Calculated properties

| Compound | Symmetry | Method | G-modulus [GPa] | Elastic modulus [GPa] | Poisson ratio (ν) | Mass density [g/cm3] | Bulk modulus under hydrostatic loading [GPa] | A^U |
|---|---|---|---|---|---|---|---|---|
| tetragonal Ba2RuIrGe2 | P-4m2 | r²SCAN+rVV10 | 23.7 | 57.6 | 0.22 | 7.69 | 18.4 | 6.8 |
| ZrNiAl-type LaPtSn | - | DFT-r2SCAN | 46.9 | 122 | 0.30 | 10.5 | 100 | 0.09 |